- Al6 Ga10 P1 S2 Se13 in #156, distant dopant pair: PET-OMat-S+D3(BJ) (machine-learned potential) binding energy Eb of the defect pair (negative for attraction) 0.053 eV
- rhombohedral lanthanum aluminium oxide, Mo-for-Al substitution, sublattice concentration 1/8: BLYP+U total spin magnetic moment of the cell 3 μ_B, maximum site-projected spin moment 1.876 μ_B